Calculations on Y3PdGe3 (Imm2) with r²SCAN yield a formation energy of -0.93 eV per atom.
Calculations on WSn<sub>3</sub>O<sub>6</sub> (R-3) with HSE06 yield a formation energy of -1.47 eV per atom.
With r²SCAN, we obtain for ordered Hf<sub>0.5</sub>Zr<sub>0.5</sub>O<sub>2</sub> (P-4m2) a formation energy of -3.73 eV per atom.
With r²SCAN, we obtain for beta-NaFeO2-type GaLiSe<sub>2</sub> a formation energy of -1.06 eV per atom.
Calculations on CdAg<sub>2</sub>SiSe<sub>3</sub>S (Cm) with HSE06+D3 yield a formation energy of -0.44 eV per atom.
With r²SCAN, we obtain for Zn2Ga2O5 (P63/mmc) a formation energy of -1.84 eV per atom.
Calculations on Ti<sub>5</sub>N<sub>4</sub> (I4/m) with r²SCAN yield a formation energy of -1.81 eV per atom.
With HSE06, we obtain for Al<sub>2</sub>CS (P-3m1) a formation energy of -0.69 eV per atom.
With PBEsol, we obtain for Hf<sub>23</sub>AlN<sub>12</sub> (Pmm2) a formation energy of -1.28 eV per atom.
With PBE0, we obtain for Na4AlHfSi2O8(PO4) (Cc) a formation energy of -2.73 eV per atom.
With r²SCAN, we obtain for GaTi<sub>3</sub>C<sub>2</sub> MAX phase a formation energy of -0.93 eV per atom.
Calculations on BeGeAs2 (I-42d) with r2SCANh yield a formation energy of -0.26 eV per atom.
Calculations on In<sub>2</sub>O<sub>5</sub>Te (P2<sub>1</sub>/c) with r²SCAN yield a formation energy of -1.56 eV per atom.
With HSE06, we obtain for wolframite-type TaScO<sub>4</sub> a formation energy of -3.34 eV per atom.
With r²SCAN, we obtain for Y<sub>2</sub>CaS<sub>4</sub> (Pnma) a formation energy of -2.40 eV per atom.
Calculations on TiHf<sub>2</sub>N<sub>2</sub> (C2/m) with r²SCAN yield a formation energy of -1.61 eV per atom.